Simulation summary

According to PET-OMat-S (machine-learned potential), In5Sb3SnTe (space group P1, no. 1) has a lowest optical phonon at the zone centre (negative if imaginary) of 38.92 cm⁻¹.
At the DFT-r2SCAN level, Nb2CuCS2 (space group P3m1) (-0.5% biaxial strain in the (11-20) plane) shows a lowest optical phonon at the zone centre (negative if imaginary) of 95.38 cm⁻¹.
At the MACE-MPA-0 (machine-learned potential) level, Cr3Si-type AuV3 shows a lowest optical phonon at the zone centre (negative if imaginary) of 72.67 cm⁻¹.
According to GFN1-xTB (tight binding), Al3As3GaSb (space group R3m, no. 160) (-2.4% uniaxial deformation along [1-100]) has a lowest optical phonon at the zone centre (negative if imaginary) of 15.27 cm⁻¹.
At the DFT-r2SCAN level, Al4As3P (space group Amm2, no. 38) (under 6 GPa pressure) shows a lowest optical phonon at the zone centre (negative if imaginary) of 70.79 cm⁻¹, a mean lattice thermal conductivity at 300 K of 60.53 W/(m K) and a mean lattice thermal conductivity at 300 K with a single isotope of each element of 60.53 W/(m K).
According to DFT-HSE06, F6FeLa (space group Fm-3m, no. 225) (ε_biax = +0.8% in the (110) plane) has a lowest optical phonon at the zone centre (negative if imaginary) of 22.83 cm⁻¹.
At the DFT-PBEsol level, AlAsInP (space group Pmm2, no. 25) (+0.75% uniaxial deformation along [001]) shows a lowest optical phonon at the zone centre (negative if imaginary) of 45.56 cm⁻¹.
According to DFT-PBEsol, AlN2Sc (space group P-4m2, no. 115) has a lowest optical phonon at the zone centre (negative if imaginary) of 268.6 cm⁻¹, a mean lattice thermal conductivity at 300 K of 83.45 W/(m K), a lattice thermal conductivity across the c axis at 300 K of 96.89 W/(m K), a lattice thermal conductivity along the c axis at 300 K of 56.59 W/(m K) and a mean lattice thermal conductivity at 300 K with a single isotope of each element of 83.52 W/(m K).
At the DFT-r2SCAN level, Ge2HgPdY (space group I-4m2, no. 119) (keeping the YPdZnGe2 lattice) shows a lowest optical phonon at the zone centre (negative if imaginary) of 63.21 cm⁻¹.
According to PBEsol+D3, SrMg2Bi2 (space group I4/mmm) (-1% biaxial strain in the (001) plane) has a lowest optical phonon at the zone centre (negative if imaginary) of 63.32 cm⁻¹.
At the Hartree-Fock level, LiScNiSi (space group F-43m) shows a lowest optical phonon at the zone centre (negative if imaginary) of 176.5 cm⁻¹.
According to PET-MAD-S 1.6 (machine-learned potential), AgCdH6Ir (space group F-43m, no. 216) has a lowest optical phonon at the zone centre (negative if imaginary) of -139.4 cm⁻¹.